Simulation summary

In4PtSr (space group P2_1/m, #11), neutral O_i, 24-atom cell, from the pure elements; HSE06 hybrid DFT (remark: doubtful: it includes the strain energy of another functional's geometry); formation energy: -2.3 eV
Mg2N3Ta (space group Cmc2_1, #36), (1 0 0) surface plane, 5.1 Å film; HSE06 hybrid DFT; EA: 1.9 eV
kotulskite (palladium monotelluride), (11-20) surface plane, 12.5 Å film; HSE06 hybrid DFT; work function φ: 4.8 eV
FMg3Nb2O7 (space group Cm, #8), middle pair; r2SCAN meta-GGA (remark: doubtful: it includes the strain energy of another functional's geometry); pair association energy (negative favors association): -1.828 eV
TiPd2In (space group P63/mmc); PET-OMat-S (machine-learned potential); enthalpy of formation: -0.5 eV per atom
F6LiRbSi (space group P312, #149), neutral O_i, 27-atom cell, from the pure elements; DFT (PBEsol); formation energy: 2.4 eV
K3Na3Bi2 (space group P3m1), (11-20) surface, 8.4 Å film; HSE06 hybrid DFT; surface energy per unit area: 0.3 J/m²
AlClHgS (space group P3m1, #156), Ag_Hg, 1 in 9; r2SCAN+D3(BJ); lattice parameter along the a axis: 3.599 Å; cell length c: 9.318 Å; atomic volume change ΔΩ/Ω_0: 0.906 %
Sb2ZnZr6 (space group P31m, #157), neutral V_Zr (11-fold site), 27-atom cell; HSE06 hybrid DFT; N(E) within ~0.4 eV of E_F: 0.627 states/eV per atom
HfIr9Sc2 (space group P4/mmm, #123), neutral Hf_Ir (site 2 of 4), 24-atom cell, from the pure elements; HSE06 hybrid DFT (remark: doubtful: it includes the strain energy of another functional's geometry); formation energy: -0.9 eV
Ba2CaRuO6 (space group Fm-3m); OFR2 (remark: not the ground state); net magnetic moment μ: 0.2 μ_B/atom
AsHSr (space group P2_1/m, #11), Se_As, 1 in 16; r2SCAN meta-GGA (remark: doubtful); energy of substitution: -0.1 eV
As3Be4Rb (space group P4/mmm, #123), neutral Be_As (8-fold site), 64-atom cell, from the pure elements; r2SCAN meta-GGA (remark: doubtful); formation energy: 2.6 eV
MoO6V2 (space group P4_2/mnm, #136), (0 0 1) surface plane, 8.2 Å film; r2SCAN meta-GGA; N(E) within ~0.2 eV of E_F: 0.542 states/eV per atom
Cd2PSb3Sn2 (space group C2, #5); r2SCAN meta-GGA; average distance from Sn to its 4 nearest neighbors: 2.762 Å
In2PBi (space group I-42d), (110) surface, 4.5 Å film; DFT (PBEsol); ionization potential: 4.8 eV
rubidium hexafluorohafnate(IV) (space group P-3m1, #164); HSE06 hybrid DFT; calculated minimum direct energy gap: 9.615 eV
Hf5Ru6Sn (space group Immm, #71), (0 0 1) surface plane, 20.4 Å film; r2SCAN+SOC (remark: doubtful: it includes the strain energy of another functional's geometry); surface energy per unit area: 2.8 J/m²
SbScY (space group P4/nmm, #129), (1 0 0) surface plane, 4.3 Å film; r2SCAN+SOC; N(E) within ~0.2 eV of E_F: 1.444 states/eV per atom
Ca3LaGe2 (space group Pmc21); PET-MAD-S 1.6 (machine-learned potential); Hill shear modulus: 20.71 GPa; Hill Young's modulus E_H: 53.55 GPa; isotropic Poisson ratio (VRH): 0.293; longitudinal sound velocity v_l (polycrystalline): 4.228 km s⁻¹; speed of sound (shear waves, polycrystal): 2.287 km s⁻¹; Θ_D (elastic): 249.4 K
Pd4Ti (space group I4/m, #87), (1 1 0) surface plane, 8.7 Å film; r2SCAN meta-GGA; surface energy per unit area: 1.8 J/m²
InNZr2 (space group Cmcm, #63), (0 0 1) surface plane, 9.2 Å film; DFT (PBEsol); work function φ: 3.5 eV
β-osmium tetraphosphide, (0 0 1) surface plane, 4.7 Å film; HSE06 hybrid DFT; calculated electronic band gap: 0.0 eV [measured: bulk OsP4 (h, triclinic, P-1): band gap = 0.6 eV (powder, 450 to 500 K, thermal gap, twice the resistivity activation energy, resistivity vs temperature)]
Pt3Al (space group Pm-3m), Ga substituting for Al, 1 in 8; rev-vdW-DF2 (remark: doubtful: it includes the strain energy of another functional's geometry); energy of substitution: 1.1 eV
PbZrO3 (space group P21/c), (100) surface, 13.9 Å film; r2SCAN+rVV10; ionization potential: 5.5 eV
Nb2O7Sn2 (space group C2/m, #12), Ga_Sn, 25% Ga; r2SCAN meta-GGA; total magnetic moment per cell: 1 μ_B
AgCuSb (space group P4/nmm); optB86b-vdW; N(E) within ~0.4 eV of E_F: 0.317 states/eV per atom
F2NP (space group Cmc2_1, #36), Ge_P, 1 in 8; HSE06+D3(BJ); calculated largest E_g near the Fermi energy: 5.053 eV; calculated highest occupied to lowest unoccupied eigenvalue gap: 1.594 eV; total magnetic moment per cell: 1 μ_B; maximum local spin moment: 0.577 μ_B
Ge2LuMn2 (space group I4/mmm, #139), (1 0 0) surface plane, 7.7 Å film; HSE06 hybrid DFT; N(E) within ~0.2 eV of E_F: 0.393 states/eV per atom; spin polarization ratio near the Fermi energy: 30.02 %; maximum local spin moment: 3.869 μ_B
molybdenum monophosphide (space group I4_1md, #109), (1 1 0) surface plane, 7.9 Å film; r2SCAN+SOC; surface energy per unit area: 2.0 J/m²
PtS2Se2V (space group C2/m, #12), sheet, 2 layers; rVV10; cleaving energy: 0.5 J/m²
N2Pd9Te16 (space group R3m, #160), far pair; HISS; N(E) within ~0.4 eV of E_F: 0.383 states/eV per atom